PBEsol predicts that Mo2Nb3 (Fmmm, No. 69) has an electronic density of states near the Fermi level (within about 0.4 eV) of 0.824 states/eV per atom.
PET-OMat-S (machine-learned potential) gives Ag2BaO2 (I41/amd, No. 141) a frequency of the lowest Γ-point optical mode (negative values denote imaginary frequencies) of 37.78 cm-1.
PBEsol gives LiFeZrSnO6 (R3) (remark: not the ground state) a magnetic moment per atom of 0.50 Bohr magnetons per atom.
LDA predicts that Sn3GeSe4 (Cm, No. 8) has a theoretical lowest direct bandgap of 0.950 eV.
TM gives HfAsBi (P4/nmm, No. 129) an atomic volume of 23.1 Å^3/atom.
HSE06 predicts that Hf3N2O3 (Cmcm, No. 63) has a theoretical lowest direct bandgap of 4.736 eV.
PBEsol predicts that Tl4LiBr3I2 (C2/m, No. 12) has a formation energy per atom of -0.94 eV per atom.
SCAN+rVV10 predicts that Cu3CoPr2B4 (C222, No. 21) has a theoretical energy band gap of 0.00 eV.